Relaxed structures from a DFT study of an O vacancy in amorphous In-Ga-Zn oxide (In:Ga:Zn = 1:3:6)

They can include metastable forms and reference structures, such as a clean host or a free molecule. Learned potentials proposed many of the starting structures, and made any amorphous part.

A periodic cell (Ga21In7O83Zn42, charge +2), relaxed in r2SCAN:
153
Lattice="12.4841 0 0 0 12.4841 0 0 0 12.4841" pbc="T T T"
O 11.696 5.703 0.018
O 6.885 3.003 0.141
Zn 1.108 5.098 0.142
Ga 3.537 7.479 0.084
O 0.41 10.851 0.386
Zn 11.372 3.646 0.583
Zn 6.327 4.78 0.712
Zn 2.224 11.497 0.655
O 9.689 2.681 0.849
O 1.549 0.842 0.902
O 2.467 6.104 1.075
O 8.079 0.226 1.312
O 11.305 0.416 1.289
O 8.816 5.476 1.345
In 10.447 6.757 1.345
O 6.076 10.26 1.548
O 4.713 1.345 1.577
Zn 6.608 1.727 1.59
Zn 3.873 3.155 1.642
O 0.586 3.841 1.606
O 4.44 7.616 1.683
Ga 9.69 1.103 1.838
O 0.816 8.528 1.813
O 10.168 8.741 1.966
Ga 0.47 0.244 2.329
O 5.199 4.572 2.285
Zn 1.183 6.766 2.433
Ga 5.574 8.77 2.48
Zn 3.86 5.962 2.559
Zn 8.815 4.118 2.702
Zn 7.219 11.412 2.658
O 2.269 11.713 2.729
O 7.159 7.937 2.818
Zn 3.963 0.102 2.887
O 7.539 2.567 3.045
O 11.807 6.441 3.022
In 11.883 9.258 3.03
Ga 8.74 8.831 3.137
Ga 1.189 3.209 3.179
O 3.017 3.179 3.44
O 5.761 12.234 3.538
O 0.415 1.602 3.621
O 10.541 3.685 3.575
O 8.646 10.581 3.623
O 12.177 11.314 3.561
O 9.734 0.805 3.676
Zn 6.217 3.86 3.86
O 2.57 6.684 3.943
O 4.859 9.169 4.108
Ga 11.506 5.085 4.201
Zn 1.623 10.884 4.247
Zn 11.127 2.011 4.35
Zn 7.357 6.71 4.319
Zn 10.258 11.442 4.32
O 7.797 4.886 4.369
O 9.114 7.577 4.425
Zn 8.158 1.604 4.575
O 0.717 4.353 4.711
Zn 3.21 8.396 4.773
O 11.588 8.825 5.027
O 3.693 0.665 5.056
Ga 3.661 2.587 5.088
Ga 5.407 12.401 5.289
O 5.413 3.018 5.408
Ga 1.885 5.77 5.425
Ga 10.447 7.52 5.608
O 1.999 9.703 5.569
O 10.707 5.618 5.814
O 7.063 0.577 5.906
In 5.868 9.131 5.93
Zn 8.844 4.712 5.997
O 6.566 7.076 6.089
O 8.69 2.746 6.167
O 11.427 1.697 6.252
O 3.355 5.156 6.329
O 0.702 6.819 6.348
O 10.174 11.258 6.267
O 2.383 2.525 6.428
Zn 0.522 8.783 6.408
Zn 0.463 2.822 6.477
O 5.087 11.032 6.45
O 4.093 8.087 6.557
Zn 2.533 0.552 6.757
Zn 6.722 2.425 6.76
Zn 4.84 6.303 6.864
O 7.627 9.62 6.939
Zn 11.781 11.997 6.957
In 8.163 11.645 7.075
O 9.953 7.84 7.349
Ga 9.949 2.066 7.354
Zn 11.998 5.833 7.49
O 0.878 0.183 7.705
In 7.904 7.415 7.724
Zn 10.226 9.691 7.709
Zn 2.705 4.042 7.766
O 8.448 5.34 7.841
O 12.171 9.941 7.818
O 0.716 4.183 7.857
Zn 3.167 8.944 7.922
O 3.98 0.567 8.051
O 9.313 0.567 8.161
Ga 4.97 11.509 8.253
O 6.77 2.661 8.62
O 10.546 3.189 8.65
O 5.567 6.007 8.636
O 6.741 11.817 8.732
O 1.677 8.136 8.796
Zn 5.83 4.209 8.917
Ga 9.52 4.644 9.133
O 4.228 10.062 9.054
O 3.856 3.532 9.231
O 11.159 5.678 9.289
Ga 0.484 9.431 9.399
O 9.409 10.375 9.372
Ga 3.747 1.682 9.51
O 7.264 8.226 9.519
Ga 0.98 0.01 9.571
Zn 7.409 10.123 9.613
Zn 6.865 1.085 9.745
In 12.394 3.895 9.762
Zn 9.994 12.281 9.77
O 1.548 10.807 10.014
O 2.037 1.382 10.185
Zn 2.084 6.93 10.213
O 11.798 0.037 10.444
In 5.705 7.186 10.405
O 5.093 1.083 10.572
O 1.451 5.15 10.654
Zn 3.221 10.01 10.743
O 11.915 8.706 10.76
O 8.99 4.32 10.866
Zn 11.28 6.781 10.879
O 8.467 1.066 10.998
Zn 3.364 4.436 10.977
Zn 9.935 9.315 11.03
O 3.851 6.33 11.058
O 6.984 10.942 11.414
O 12.269 2.907 11.502
O 2.227 8.44 11.636
O 4.871 8.764 11.624
Ga 8.522 2.811 11.837
O 6.589 5.943 11.774
O 9.668 7.524 11.768
Zn 8.459 6.018 11.886
O 9.908 11.134 11.932
Zn 1.464 2.165 12.045
Ga 8.287 12.008 12.089
Zn 4.29 0.997 12.245
O 3.893 11.359 12.19
Ga 11.601 11.927 12.207
O 3.264 3.04 12.297
Ga 5.493 10.349 12.319
Zn 0.558 8.986 12.441

A periodic cell (Ga21In7O83Zn42, charge +2), relaxed in HSE06:
153
Lattice="12.4841 0 0 0 12.4841 0 0 0 12.4841" pbc="T T T"
O 11.7 5.707 0.014
O 6.894 3.004 0.134
Ga 3.547 7.483 0.083
Zn 1.107 5.102 0.151
O 0.406 10.848 0.374
Zn 11.376 3.643 0.572
Zn 6.3 4.765 0.697
Zn 2.22 11.486 0.669
O 9.7 2.658 0.831
O 1.535 0.83 0.888
O 2.459 6.121 1.078
O 8.078 0.225 1.304
O 11.3 0.403 1.287
In 10.472 6.747 1.345
O 8.864 5.468 1.356
O 6.076 10.241 1.544
O 4.722 1.341 1.576
Zn 6.618 1.736 1.584
Zn 3.863 3.138 1.643
O 0.583 3.838 1.611
O 4.429 7.631 1.688
Ga 9.69 1.094 1.829
O 0.796 8.539 1.816
O 10.169 8.717 1.957
Ga 0.466 0.248 2.318
O 5.18 4.568 2.279
Zn 3.853 5.971 2.549
Zn 1.195 6.795 2.452
Ga 5.586 8.757 2.482
Zn 7.215 11.402 2.645
Zn 8.814 4.134 2.733
O 2.273 11.724 2.722
O 7.164 7.914 2.802
Zn 3.973 0.103 2.893
O 7.532 2.58 3.048
O 11.814 6.433 3.019
In 11.861 9.265 3.012
Ga 8.736 8.813 3.113
Ga 1.181 3.209 3.181
O 3.003 3.154 3.441
O 12.17 11.306 3.541
O 5.765 12.217 3.544
O 0.406 1.602 3.606
O 10.54 3.692 3.596
O 8.655 10.563 3.58
O 9.729 0.808 3.666
Zn 6.207 3.865 3.859
O 2.578 6.689 3.955
O 4.904 9.144 4.123
Ga 11.514 5.088 4.201
Zn 1.597 10.88 4.22
Zn 11.125 2.007 4.346
Zn 7.357 6.726 4.343
Zn 10.239 11.438 4.314
O 7.779 4.896 4.383
O 9.107 7.592 4.426
Zn 8.164 1.615 4.572
O 0.721 4.359 4.708
Zn 3.236 8.405 4.784
O 11.583 8.819 4.999
O 3.706 0.661 5.064
Ga 3.659 2.57 5.082
Ga 5.415 12.396 5.289
O 5.4 3.02 5.405
Ga 1.885 5.779 5.43
O 1.993 9.698 5.534
Ga 10.445 7.526 5.595
O 10.706 5.63 5.803
O 7.069 0.574 5.901
Zn 8.845 4.713 6.002
In 5.881 9.141 5.951
O 6.577 7.098 6.115
O 8.691 2.746 6.173
O 11.426 1.706 6.253
O 0.697 6.821 6.346
O 10.166 11.264 6.26
O 2.384 2.524 6.422
O 3.345 5.184 6.35
Zn 0.517 8.789 6.38
Zn 0.466 2.825 6.485
O 5.098 11.037 6.456
O 4.111 8.113 6.573
Zn 2.542 0.562 6.778
Zn 6.719 2.419 6.753
Zn 4.838 6.328 6.896
O 7.632 9.648 6.943
Zn 11.769 12.012 6.957
In 8.166 11.661 7.081
O 9.947 7.849 7.33
Ga 9.953 2.072 7.357
Zn 11.993 5.828 7.48
O 0.875 0.178 7.707
In 7.921 7.424 7.725
Zn 10.226 9.697 7.703
Zn 2.7 4.043 7.759
O 8.459 5.357 7.845
O 12.172 9.929 7.81
O 0.709 4.181 7.867
Zn 3.183 8.956 7.941
O 3.988 0.568 8.063
O 9.347 0.558 8.151
Ga 4.982 11.517 8.253
O 6.75 2.656 8.611
O 10.543 3.201 8.644
O 5.539 5.99 8.665
O 6.747 11.824 8.732
O 1.695 8.136 8.802
Zn 5.793 4.189 8.931
Ga 9.517 4.646 9.136
O 4.233 10.086 9.064
O 3.833 3.519 9.237
O 11.154 5.678 9.288
Ga 0.487 9.418 9.386
O 9.41 10.366 9.376
Ga 3.742 1.673 9.522
O 7.239 8.22 9.493
Ga 0.974 -0.001 9.569
Zn 7.412 10.118 9.608
Zn 6.852 1.092 9.75
In 12.388 3.922 9.764
Zn 9.991 12.273 9.779
O 1.537 10.797 10
O 2.043 1.352 10.19
Zn 2.103 6.939 10.227
O 11.799 0.034 10.446
In 5.718 7.17 10.416
O 5.086 1.094 10.586
O 1.446 5.163 10.655
O 11.924 8.7 10.75
Zn 3.217 10.024 10.744
O 8.98 4.314 10.861
Zn 11.274 6.784 10.879
O 8.457 1.062 10.999
Zn 3.342 4.436 10.975
Zn 9.948 9.316 11.039
O 3.86 6.326 11.072
O 6.986 10.931 11.419
O 12.275 2.923 11.483
O 2.244 8.449 11.643
O 4.886 8.75 11.62
Ga 8.529 2.806 11.836
O 6.599 5.965 11.802
O 9.672 7.522 11.77
Zn 8.47 6.006 11.917
O 9.907 11.144 11.927
Zn 1.459 2.153 12.03
Ga 8.282 12.005 12.085
O 3.897 11.343 12.202
Ga 11.603 11.925 12.205
Zn 4.274 0.976 12.253
O 3.249 3.043 12.3
Ga 5.497 10.33 12.317
Zn 0.569 8.988 12.433

A periodic cell (Ga21In7O83Zn42, charge +2), relaxed in r2SCAN:
153
Lattice="12.4841 0 0 0 12.4841 0 0 0 12.4841" pbc="T T T"
Ga 3.56 7.534 0.042
O 6.924 3.07 0.136
Zn 1.117 5.168 0.131
O 0.459 10.905 0.287
Zn 11.408 3.655 0.553
Zn 2.26 11.542 0.631
O 9.714 2.723 0.832
Zn 6.49 4.882 0.764
O 1.589 0.881 0.889
O 2.484 6.171 1.045
O 8.116 0.264 1.286
O 11.34 0.45 1.256
O 8.741 5.501 1.294
In 10.405 6.773 1.286
O 4.746 1.385 1.546
O 0.648 3.825 1.52
O 6.112 10.294 1.511
Zn 6.64 1.77 1.556
Zn 3.947 3.219 1.603
O 4.467 7.67 1.64
Ga 9.728 1.139 1.816
O 0.849 8.614 1.8
O 10.16 8.763 1.923
Ga 0.501 0.283 2.31
O 5.25 4.639 2.27
Zn 1.21 6.843 2.409
Zn 3.897 6.019 2.519
Ga 5.592 8.818 2.453
Zn 7.25 11.451 2.62
Zn 8.849 4.136 2.667
O 2.286 11.74 2.707
O 7.171 7.974 2.802
Zn 3.977 0.149 2.853
O 11.803 6.507 2.939
O 7.563 2.596 3.024
In 11.866 9.248 3.019
Ga 1.232 3.251 3.133
Ga 8.75 8.871 3.115
O 3.062 3.192 3.393
O 10.584 3.733 3.531
O 12.188 11.324 3.526
O 5.782 12.259 3.493
O 0.444 1.648 3.59
O 8.672 10.623 3.596
O 9.782 0.856 3.653
Zn 6.246 3.895 3.841
O 2.613 6.759 3.901
Ga 11.553 5.145 4.135
O 4.878 9.225 4.08
Zn 1.615 10.887 4.205
Zn 11.178 2.079 4.349
O 7.838 4.917 4.331
Zn 7.384 6.737 4.291
Zn 10.284 11.492 4.297
O 9.139 7.617 4.401
Zn 8.188 1.622 4.542
O 0.785 4.486 4.538
Zn 3.228 8.455 4.747
O 3.731 0.687 5.013
O 11.636 8.811 5.023
Ga 3.679 2.617 5.051
Ga 5.442 12.414 5.245
O 5.433 3.042 5.375
Ga 1.931 5.791 5.353
Ga 10.458 7.538 5.601
O 2.013 9.751 5.567
O 10.752 5.642 5.768
O 7.089 0.596 5.87
In 5.882 9.153 5.902
Zn 8.886 4.733 5.953
O 8.7 2.772 6.13
O 6.581 7.097 6.051
O 11.384 1.625 6.234
O 10.175 11.262 6.242
O 3.392 5.159 6.268
O 2.417 2.52 6.403
O 0.772 6.805 6.353
Zn 0.568 8.766 6.404
O 5.102 11.061 6.423
O 4.108 8.108 6.527
Zn 2.624 0.535 6.702
Zn 6.735 2.452 6.721
Zn 0.508 2.448 6.817
Zn 4.857 6.32 6.821
O 7.629 9.634 6.922
Zn 11.806 11.978 6.939
In 8.17 11.655 7.043
Ga 9.924 2.066 7.332
O 9.953 7.862 7.333
Zn 12.057 5.747 7.417
O 0.877 0.361 7.66
Zn 2.724 4.056 7.703
In 7.903 7.424 7.703
Zn 10.24 9.708 7.67
O 8.483 5.357 7.796
O 12.196 10.013 7.773
O 0.735 4.089 7.86
Zn 3.189 8.968 7.894
O 3.989 0.567 8.057
O 9.274 0.587 8.157
Ga 4.998 11.52 8.233
O 6.785 2.691 8.58
O 10.568 3.194 8.601
O 5.616 6.049 8.59
O 6.76 11.836 8.712
O 1.678 8.187 8.757
Zn 5.85 4.244 8.885
O 4.268 10.064 9.029
Ga 9.557 4.657 9.082
O 3.878 3.579 9.19
O 11.201 5.686 9.24
O 9.436 10.393 9.338
Ga 0.503 9.495 9.365
Ga 1.01 0.09 9.545
Ga 3.778 1.729 9.488
O 7.301 8.246 9.506
Zn 7.437 10.144 9.59
Zn 6.901 1.116 9.704
Zn 10.011 12.297 9.738
In 12.415 3.923 9.775
O 1.596 10.876 9.908
O 2.065 1.452 10.166
Zn 2.087 6.981 10.179
O 11.82 0.073 10.387
In 5.718 7.225 10.37
O 5.129 1.137 10.544
O 1.46 5.2 10.643
O 11.942 8.745 10.72
Zn 3.24 10.064 10.708
O 9.023 4.349 10.82
Zn 11.313 6.809 10.825
Zn 3.385 4.484 10.945
O 8.484 1.112 10.978
O 3.856 6.382 11.009
Zn 9.967 9.353 10.993
O 7.018 10.975 11.387
O 12.272 2.885 11.473
O 2.244 8.496 11.597
O 4.892 8.806 11.591
O 6.603 5.976 11.729
O 9.697 7.551 11.715
Ga 8.545 2.854 11.815
Zn 8.47 6.066 11.766
O 9.94 11.185 11.881
Zn 1.496 2.239 12.068
Ga 8.314 12.051 12.06
Zn 4.32 1.05 12.215
O 3.922 11.4 12.151
Ga 11.633 11.983 12.163
O 3.305 3.09 12.268
Ga 5.52 10.388 12.286
Zn 0.578 9.029 12.42
O 11.686 5.716 12.463

A periodic cell (Ga21In7O83Zn42, charge +2), relaxed in HSE06:
153
Lattice="12.4841 0 0 0 12.4841 0 0 0 12.4841" pbc="T T T"
Ga 3.573 7.538 0.041
O 6.927 3.05 0.114
Zn 1.126 5.168 0.135
O 0.458 10.901 0.274
Zn 11.407 3.668 0.542
Zn 2.253 11.531 0.645
Zn 6.361 4.819 0.689
O 9.726 2.697 0.81
O 1.577 0.872 0.876
O 2.479 6.189 1.047
O 8.117 0.262 1.279
O 11.336 0.434 1.256
O 8.852 5.501 1.309
In 10.464 6.783 1.286
O 4.753 1.375 1.542
O 0.641 3.83 1.527
O 6.109 10.277 1.508
Zn 6.649 1.771 1.554
Zn 3.908 3.182 1.609
O 4.46 7.681 1.645
Ga 9.73 1.131 1.807
O 0.831 8.623 1.802
O 10.175 8.754 1.921
Ga 0.496 0.292 2.3
O 5.211 4.62 2.253
Zn 1.226 6.871 2.427
Zn 3.886 6.027 2.51
Ga 5.609 8.803 2.456
Zn 7.248 11.439 2.608
Zn 8.848 4.162 2.693
O 2.29 11.75 2.701
O 7.182 7.956 2.786
Zn 3.991 0.141 2.858
O 11.821 6.506 2.946
O 7.558 2.613 3.019
In 11.858 9.266 3.007
Ga 1.216 3.255 3.138
Ga 8.754 8.855 3.094
O 3.04 3.161 3.397
O 12.183 11.324 3.514
O 5.79 12.247 3.499
O 9.776 0.859 3.642
O 0.431 1.65 3.577
O 10.582 3.74 3.557
O 8.68 10.605 3.56
Zn 6.234 3.899 3.831
O 2.624 6.767 3.915
Ga 11.559 5.149 4.136
O 4.925 9.202 4.094
Zn 1.595 10.891 4.185
O 7.814 4.928 4.343
Zn 7.388 6.755 4.313
Zn 10.264 11.492 4.292
Zn 11.173 2.074 4.352
O 9.135 7.635 4.406
Zn 8.192 1.639 4.536
O 0.791 4.498 4.536
Zn 3.258 8.466 4.758
O 3.743 0.677 5.023
Ga 3.673 2.597 5.045
O 11.634 8.812 4.997
Ga 5.451 12.409 5.245
O 5.418 3.044 5.365
Ga 1.93 5.805 5.358
O 2.012 9.749 5.535
Ga 10.462 7.547 5.588
O 10.75 5.656 5.758
O 7.095 0.595 5.863
In 5.898 9.162 5.922
Zn 8.883 4.737 5.957
O 8.699 2.775 6.134
O 6.594 7.119 6.079
O 11.381 1.63 6.24
O 10.165 11.27 6.238
O 3.38 5.189 6.29
O 2.415 2.516 6.397
O 0.763 6.81 6.35
Zn 0.564 8.775 6.377
O 5.116 11.066 6.429
O 4.129 8.135 6.542
Zn 2.636 0.543 6.721
Zn 6.73 2.447 6.709
Zn 0.509 2.432 6.847
Zn 4.856 6.345 6.852
O 7.638 9.663 6.924
Zn 11.794 11.988 6.941
In 8.172 11.674 7.048
Ga 9.923 2.073 7.334
O 9.955 7.875 7.314
Zn 12.05 5.739 7.405
O 0.872 0.366 7.666
Zn 2.715 4.055 7.693
In 7.928 7.437 7.701
Zn 10.238 9.718 7.667
O 8.492 5.377 7.801
O 12.197 10.011 7.765
O 0.726 4.083 7.871
Zn 3.205 8.981 7.911
O 3.996 0.565 8.069
O 9.299 0.582 8.148
Ga 5.01 11.527 8.234
O 6.763 2.684 8.566
O 10.559 3.208 8.596
O 5.579 6.027 8.62
O 6.766 11.841 8.711
O 1.696 8.19 8.761
Zn 5.814 4.222 8.893
O 4.271 10.089 9.039
Ga 9.549 4.662 9.089
O 3.854 3.561 9.192
O 11.193 5.688 9.238
O 9.437 10.387 9.345
Ga 0.506 9.485 9.351
Ga 1 0.081 9.547
Ga 3.771 1.719 9.498
O 7.272 8.242 9.474
Zn 7.441 10.14 9.585
Zn 6.887 1.122 9.708
Zn 10.002 12.294 9.749
In 12.408 3.957 9.778
O 1.585 10.87 9.894
O 2.069 1.421 10.174
Zn 2.11 6.991 10.19
O 11.818 0.072 10.394
In 5.734 7.206 10.379
O 5.122 1.144 10.555
O 1.461 5.212 10.637
O 11.952 8.742 10.709
Zn 3.235 10.079 10.707
O 9.013 4.341 10.818
Zn 11.301 6.816 10.822
Zn 3.362 4.481 10.934
O 8.478 1.101 10.976
O 3.87 6.376 11.026
Zn 9.977 9.352 11.004
O 7.019 10.963 11.392
O 12.279 2.912 11.458
O 2.264 8.505 11.601
O 4.912 8.786 11.588
O 9.7 7.55 11.721
Ga 8.556 2.842 11.81
O 6.617 5.99 11.754
Zn 8.488 6.036 11.849
O 9.938 11.189 11.884
Zn 1.488 2.225 12.05
Ga 8.31 12.044 12.059
Zn 4.308 1.021 12.219
O 3.926 11.381 12.164
Ga 11.631 11.976 12.163
O 3.289 3.092 12.266
Ga 5.525 10.366 12.284
Zn 0.591 9.03 12.411
O 11.711 5.734 12.452
